First-principles data

Task: estimate the r²SCAN result for Lu2GeO5 [No. 62].
Answer: Lu 5d orbital occupancy per atom 1.1, band center ε_5d − E_VBM of occupied Lu states -2.76 eV, Lu 4f orbital occupancy per atom 14, band center ε_4f − E_VBM of occupied Lu states -1.76 eV, Ge 4s orbital occupancy per atom 0.6 and band center ε_4s − E_VBM of occupied Ge states -7.28 eV

Task: estimate the r²SCAN result for LaGa2Ge [P4/mmm].
Answer: product of resistivity and electron mean free path along the least favourable axis 11.1 ×10⁻¹⁶ Ω m²

Q: What does r²SCAN give for HfCuSi [No. 129]?
A: The orbital-resolved DOS at EF for Hf 5d (eV⁻¹ per Hf atom) is 0.58, the orbital-resolved DOS at EF for Cu 3d (eV⁻¹ per Cu atom) is 0.087 and the orbital-resolved DOS at EF for Si 3p (eV⁻¹ per Si atom) is 0.13.

Task: estimate the HSE06 result for K3AlS3 [No. 12].
Answer: theoretical bandgap 4.03 eV

Q: What does r²SCAN give for K3PaF8 [No. 139]?
A: The ΔE to next CB is 0.00 eV, the hole effective mass mp* is 13 m₀, the density-of-states mass md* for holes is 12 m₀, the 300 K effective density of valence-band states NV is 1.1e+21 per cm³ and the energy separation between the two highest valence bands is 0.00 eV.

Q: What does r²SCAN give for Pt [No. 139]?
A: The interband ε2 at 3 eV is 12 and the interband ε2 at 5 eV is 4.9.

Task: estimate the r²SCAN+rVV10 result for Sb4AsTe7 [No. 164].
Answer: product of resistivity and electron mean free path along the least favourable axis 72.2 ×10⁻¹⁶ Ω m²

Task: estimate the r²SCAN result for Fe3Co2Ni3 [No. 71].
Answer: spectral width of the hyperbolic regime 0.00 eV and average interband ε₂ between 800 and 2500 nm 28

Q: What does r²SCAN give for Cr6Rh5Ir [No. 71]?
A: The Fermi-level density of states is 1.05 per eV per atom.

Q: What does r²SCAN+U give for WOF3 [No. 19]?
A: The energy offset ΔE to the next same-spin valence band is 0.00 eV.

Task: estimate the r²SCAN result for ZrPtAl [No. 189].
Answer: R(450 nm) 55 %, R(550 nm) 52 %, R(633 nm) 54 % and R(650 nm) 54 %

Q: What does r²SCAN + SOC give for Sn4Se3S [Pmn21]?
A: The spin splitting of the valence band is 57 meV and the conduction-band spin splitting is 77 meV.

Task: estimate the r²SCAN result for CaScPt [P4/nmm].
Answer: unscreened plasma energy of the conduction electrons 3.07 eV, smallest principal value of unscreened ħω_p 2.57 eV, lowest plasmon excitation energy 10.97 eV, LSPR quality factor −ε′/ε″ (λ = 633 nm) 0.41, solar-weighted absorptance of an optically thick sample 48 % and daylight transmittance of a 10 nm film 44 %

Task: estimate the r²SCAN+rVV10 result for Fr3KCl4 [No. 65].
Answer: conduction-band effective mass 0.39 m₀

Task: estimate the HSE06 result for TlAgRe2O8 [No. 12].
Answer: theoretical direct band gap 4.25 eV, theoretical E_gap with SO coupling 4.15 eV and theoretical lowest direct bandgap including spin-orbit interaction 4.15 eV

Q: What does r²SCAN give for Ti4CuInN2 [No. 187]?
A: The mean atoms-in-molecules (AIM) basin volume for Ti is 10.0 Å³, the mean atoms-in-molecules (AIM) basin volume for Cu is 19.6 Å³, the mean atoms-in-molecules (AIM) basin volume for In is 24.0 Å³ and the mean atoms-in-molecules (AIM) basin volume for N is 11.5 Å³.

Task: estimate the r²SCAN result for SrPdO2 [No. 63] (remark: elastically unstable).
Answer: elastic constant C44 22.5 GPa, elastic constant C55 -45.0 GPa and elastic constant C66 46.5 GPa

Q: What does r²SCAN give for Rh6Zn5Si [No. 71]?
A: The theoretical bandgap is 0.00 eV.

Task: estimate the r²SCAN+rVV10 result for C18H12BrNO3 [P1].
Answer: C 2p orbital occupancy per atom 2.8, band center ε_2p − E_VBM of occupied C states -4.87 eV, H 1s orbital occupancy per atom 0.7, band center ε_1s − E_VBM of occupied H states -5.82 eV, O 2p orbital occupancy per atom 4.3 and band center ε_2p − E_VBM of occupied O states -4.75 eV

Task: estimate the r²SCAN result for LiFe6Ge6 [No. 191].
Answer: magnetic moment 0.00 Bohr magnetons per atom

Q: What does r²SCAN give for CrFe2 [No. 164]?
A: The magnetization is 1.38 T and the spin polarization at the Fermi level is 40 %.

Task: estimate the r²SCAN+rVV10 result for Ti2AsSe2 [No. 166].
Answer: Se 4p orbital occupancy per atom 4.4 and barycentre of the filled part of the Se 4p band referenced to the Fermi energy -3.21 eV

Q: What does r²SCAN+U give for Cs2Ca2NpO6 [No. 12]?
A: The Vzz at the Cs nucleus is -17.9 ×10²¹ V/m², the Cs quadrupolar asymmetry parameter ηQ is 0.13, the modulus of the cesium nuclear quadrupole coupling e²Qq/h is 1.49 MHz, the highest Cs NQR frequency is 0.318 MHz, the Vzz at the Ca nucleus is 3.49 ×10²¹ V/m² and the Ca quadrupolar asymmetry parameter ηQ is 0.11.

Task: estimate the r²SCAN+U result for NbVO4 [No. 15].
Answer: elastic constant C46 -10.6 GPa